Simulation summary

DFT (r2SCAN) run on monoclinic HfO2 (P21/c), S on O's site, on the O site with 3 Hf neighbours at a mean 2.08 Å, net spin 0 μB at charge +6 and 1 μB at charge +5, in a metastable form at charge +6 (remark: it has rearranged away from the named sites; the same atoms are lower as another defect; one charge is never the lowest (negative U); an unsure charge correction; one vibration describes it poorly; the host also self-traps holes; from an extrapolated curve; such barriers missed their lab check, and real ones can be far lower) finished: E_b (Marcus), hole capture, q = +5 = 0.51 eV
hybrid DFT (HSE06) run on silicon, Fe_i–H_i, μ_tot(q = +1) = 2 μB, μ_tot(q = 0) = 3 μB, q = +1 in a metastable atomic configuration (remark: such barriers missed their lab check, and real ones can be far lower) finished: E_b (Marcus), electron capture, q = +1 = 1.87 eV, classical barrier to hole trapping by the defect in charge state 0, from configuration-coordinate curves = 0.03 eV, E_b (Marcus), hole capture, q = 0 = 0.03 eV
DD-r2SCAN run on beta-silicon nitride, point defect Y_Si, total magnetic moment 2 μB for q = +1 and 1 μB for q = 0 (remark: it has rearranged away from the named sites; such barriers missed their lab check, and real ones can be far lower) finished: E_b (Marcus), hole capture, q = 0 = 0.00 eV
HISS run on 4H-SiC (P63mc), Pt on Si's site, on the hexagonal site of Si, net spin 3 μB at charge -1 and 2 μB at charge -2 (remark: such barriers missed their lab check, and real ones can be far lower) finished: E_b (Marcus), electron capture, q = -1 = 0.14 eV
DD-r2SCAN run on gallium nitride, F_N–v_Ga, total magnetic moment 2 μB for q = +1 and 1 μB for q = 0 (remark: the spin is unsure; such barriers missed their lab check, and real ones can be far lower) finished: E_b (Marcus), electron capture, q = +1 = 1.15 eV